First-principles data

With DFT-r2SCAN, we obtain for a Ga atom (bonded to 5 O; 3.86 Å from the defect) at an O vacancy (charge 0; the missing O was bonded to 2 In and 2 Zn; nearest metals Zn at 1.7 Å, In at 1.9 Å, In at 2.1 Å, Zn at 2.6 Å and Zn at 3.2 Å) in a-InGaZnO4 (cooling rate 270 K/ps) (remark: such values missed their lab check; a learned potential made the glass) a ⁷¹Ga C_Q of -8.1 MHz and an EFG asymmetry parameter η of 0.65.